Calculated properties

ErRu₂Ge₂ in No. 139 by DFT (r2SCAN) => electrons per atom (filled shells, Ge 4p) 2.8, band centre from the Fermi level (filled shells, Ge 4p) -3.63 eV
Hf<sub>3</sub>Mn<sub>2</sub>Ga in P4/mmm, #123 by DFT (r2SCAN) => volume 16.5 Å³/atom
CrTi<sub>3</sub>Se<sub>6</sub> in R-3, #148 by DFT (r2SCAN) => energy of formation -1.23 eV/atom
alpha-La<sub>2</sub>W<sub>2</sub>O<sub>9</sub> by GW (G₀W₀@r²SCAN) => calculated least direct gap 4.93 eV, quasiparticle weight at valence top 0.75, quasiparticle weight at conduction bottom 0.80, calculated band gap with spin-orbit coupling 4.90 eV, calculated least direct gap with spin-orbit coupling 4.90 eV
Zr<sub>5</sub>Zn in Cmmm, #65 by DFT (r2SCAN) => interband ε2 (0.5 eV) 102, interband ε2 (0.75 eV) 59, interband ε2 (1 eV) 54, interband ε2 (1.25 eV) 45, interband ε2 (1.5 eV) 33, interband ε2 (2 eV) 22
CsTlIBr in R3m, #160 by r²SCAN+rVV10 => mean electron mass 0.40 m_e
KTlF<sub>2</sub> in P2<sub>1</sub>/m, #11 by DFT (r2SCAN) => electron density of states mass 1.3 m_e, effective density of conduction states at 300 K 3.7e+19 per cm³, distance to the next conduction band 0.30 eV, hole mass 0.92 m_e, hole density of states mass 1.9 m_e, effective density of valence states at 300 K 6.6e+19 per cm³
Ca<sub>2</sub>AsN<sub>3</sub> in Cmce, #64 by r²SCAN with spin–orbit coupling => valence spin splitting 0.00 meV, valence spin splitting coefficient α 0.00 eV Å, conduction spin splitting 0.00 meV, conduction spin splitting coefficient α 0.00 eV Å
BaSm2S4 in Pnma by r²SCAN+rVV10 (remark: 4f levels left out) => calculated band gap 2.01 eV
UPd5Al2 in I4/mmm by DFT (r2SCAN) => sizes of spin moments (with spin-orbit coupling, U) 2.02 μB, net spin moment (with spin-orbit coupling) 2.22 μB per formula unit
Ta<sub>3</sub>NbRu<sub>2</sub> in Cmmm, #65 by DFT (r2SCAN) (remark: metallic, and in good metals electrons carry most of the heat) => bulk over shear modulus 2.25, longitudinal sound speed 5.24 km/s, transverse sound speed 2.77 km/s, mean sound speed 3.09 km/s, Debye temperature 363 K, minimum lattice thermal conductivity 0.93 W/(m K)
PtOF2 in Pca21 by r²SCAN with spin–orbit coupling => r2SCAN gap with the coupling 0.84 eV
Mg<sub>2</sub>ScUO<sub>6</sub> in R3, #146 by r²SCAN+U => mean electron mass 8.50 m_e
Fe<sub>2</sub>PtO<sub>6</sub> in Pnnm, #58 by r²SCAN+U => bulk over shear modulus 1.79, longitudinal sound speed 5.51 km/s, transverse sound speed 3.12 km/s, mean sound speed 3.47 km/s, Debye temperature 467 K, minimum lattice thermal conductivity 1.3 W/(m K)
Sn<sub>3</sub>GeO<sub>8</sub> in Immm, #71 by DFT (r2SCAN) => elastic constant (C11) 467 GPa, elastic constant (C12) 177 GPa, elastic constant (C13) 133 GPa, elastic constant (C22) 425 GPa, elastic constant (C23) 9.2 GPa, elastic constant (C33) 434 GPa
Ba2Ga3Al4Si in P-4m2 by DFT (r2SCAN) => energy of formation -0.38 eV/atom
C<sub>13</sub>H<sub>20</sub>O<sub>3</sub> in P-1, #2 by r²SCAN+rVV10 => hole mass (at 13° from [10−1]) 3.2 m_e, hole mass (at 13° from the normal to the ac plane) 9.6 m_e, hole mass (at 27° from the normal to the bc plane) 24 m_e
Mg<sub>3</sub>Al<sub>2</sub>Se<sub>6</sub> in R3, #146 by r²SCAN+rVV10 => calculated band gap 2.74 eV
orthorhombic trilithium hexafluoroferrate by r²SCAN+U shifted to the HSE06 gap => onset of direct absorption at 1 per μm 6.20 eV, calculated onset above band gap 0.91 eV, onset of direct absorption at 10 per μm 6.29 eV, direct absorption at 589 nm 0.00 per μm, efficiency of an ideal solar cell 0.5 μm thick by direct absorption 0.0 %
CuAlSnS4 in Imma by r²SCAN with spin–orbit coupling => valence spin splitting 0.00 meV, valence spin splitting coefficient α 0.00 eV Å, conduction spin splitting 0.00 meV, conduction spin splitting coefficient α 0.00 eV Å
safflorite (cobalt diarsenide) in Pnnm, #58 by DFT (r2SCAN) => interband ε2 (0.5 eV) 2.1, interband ε2 (0.75 eV) 0.57, interband ε2 (1 eV) 5.0, interband ε2 (1.25 eV) 10, interband ε2 (1.5 eV) 10, interband ε2 (2 eV) 13
ScAgInSn in Pmmm by DFT (r2SCAN) => bulk modulus 77 GPa
CsHgBr<sub>2</sub>F in P2<sub>1</sub>/m, #11 by r²SCAN with spin–orbit coupling => valence spin splitting 0.00 meV, valence spin splitting coefficient α 0.00 eV Å, conduction spin splitting 0.00 meV, conduction spin splitting coefficient α 0.00 eV Å
La<sub>4</sub>YP<sub>5</sub> in I4/m, #87 by hybrid DFT (HSE06) => calculated band gap 0.00 eV
VSe<sub>2</sub> (vanadium(IV) selenide) in P-6m2, #187 by r²SCAN+rVV10 shifted to the HSE06 gap => refractive index at long wavelengths 3.89, electronic permittivity 15.1, refractive index at 589 nm 4.12, birefringence at long wavelengths 0.753, birefringence at 589 nm 0.602, onset of direct absorption at 1 per μm 0.89 eV
HfTi4Bi in C2/m by DFT (r2SCAN) => shear modulus 56.1 GPa, Young's modulus 142 GPa, Poisson ratio 0.27, density 8.30 g/cm³, hydrostatic bulk modulus 103 GPa, universal anisotropy index 0.99
Ti<sub>4</sub>AsTe<sub>5</sub> in C2/m, #12 by DFT (r2SCAN) => mean Bader basin volume (Ti) 11.1 Å³, mean Bader basin volume (As) 25.4 Å³, mean Bader basin volume (Te) 34.8 Å³
rock-salt silver monobromide by DFT (r2SCAN) => r2SCAN gap without the coupling 1.29 eV; vs lab value: band gap 2.7 eV (indirect)
Ni₂W(CN)₈ in No. 140 by DFT (r2SCAN) => electron density of states mass 2.4 m_e, effective density of conduction states at 300 K 9.6e+19 per cm³, distance to the next conduction band 0.06 eV, hole mass 1.8 m_e, hole density of states mass 1.7 m_e, effective density of valence states at 300 K 5.4e+19 per cm³
TlHgZrF7 in Cmcm by DFT (r2SCAN) => energy of formation -2.92 eV/atom
K<sub>2</sub>CdPdF<sub>6</sub> in Fm-3m, #225 by DFT (r2SCAN) => net moment 0.00 μB/atom
CaAg<sub>4</sub>As<sub>2</sub> in R-3m, #166 by DFT (r2SCAN) => shear modulus 20.0 GPa, Young's modulus 54.6 GPa, Poisson ratio 0.37, density 7.42 g/cm³, hydrostatic bulk modulus 66.7 GPa, universal anisotropy index 4.5